Within DFT (r2SCAN), hexagonal Al1 Ni1 Tm1 (No. 189) is found to have an imaginary part of the dielectric constant due to interband transitions at 3 eV of 14 and an imaginary part of the dielectric constant due to interband transitions at 5 eV of 6.7.
Within DFT (r2SCAN), rhombohedral Ir1 Nb3 O12 Rb2 (No. 166) is found to have a volume per atom of 16 Å³ per atom.
tetragonal Cr1 Rh2 Sc1 (No. 123) was studied in DFT (r2SCAN), where its Fermi-level density of states equals 0.65 per eV per atom.
Within DFT (r2SCAN), La3Pt4Al7 (C2/m) is found to have a volume per atom of 20 Å³ per atom.